monoclinic BaAl<sub>2</sub>TeO<sub>6</sub> [#15], 600 K by r2SCAN meta-GGA → κ<sub>L</sub> along a in a single 100 nm grain 1.8 W/(m K), lattice thermal conductivity κ<sub>L</sub> of an individual 100 nm crystallite along the b axis 1.4 W/(m K), κ<sub>L</sub> along c in a single 100 nm grain 2.2 W/(m K)
orthorhombic manganese(II,III) oxide (Mn<sub>3</sub>O<sub>4</sub>) [#57], 600 K by r2SCAN+U → frequency below which phonons contribute 50% of κ<sub>L</sub> 82 cm^-1, frequency below which phonons contribute 90% of κ<sub>L</sub> 443 cm^-1
tetragonal Hg<sub>2</sub>SnSe<sub>4</sub> [#82], 300 K by r2SCAN+rVV10 → lattice heat conductivity 0.98 W/(m K), κ<sub>L</sub> (isotopically pure) 1.0 W/(m K), lattice thermal conductivity including grain-boundary scattering (100 nm grains) 0.64 W/(m K), phonon thermal diffusivity 0.69 mm²/s, volumetric specific heat at constant volume 1.42 MJ/(m³ K), anharmonic phonon linewidth as a percentage of phonon frequency (weighted by heat capacity) 4.3
paraelectric tin thiohypodiphosphate by r2SCAN meta-GGA → convex hull distance ΔE<sub>hull</sub> 7 meV/atom, cohesion energy 3.51 eV/atom, ρ 3.39 g/cm3, E<sub>form</sub> (SOC) -0.403 eV/atom; vs expt.: Sn2P2S6 (monoclinic, first modification): density 3.54 g/cm³